Within r2SCAN, the Be_Sr defect in tausonite (STO) (remark: this charge state isn't settled) is found to have a distance from the Be atom to its nearest neighbour, O (charge 0) of 1.58 Å and a displacement of the Be atom from the lattice site (charge 0) of 1.40 Å.
The Be_Te defect in alpha-tellurium dioxide (P4_12_12, no. 92) was studied in DD-RSH-CAM (remark: this charge state isn't settled), where its distance from the Be atom to its nearest neighbour, O (charge +2) equals 1.53 Å, its displacement of the Be atom from the lattice site (charge +2) equals 1.54 Å, its distance from the Be atom to its nearest neighbour, O (charge -2) equals 1.50 Å and its displacement of the Be atom from the lattice site (charge -2) equals 1.12 Å.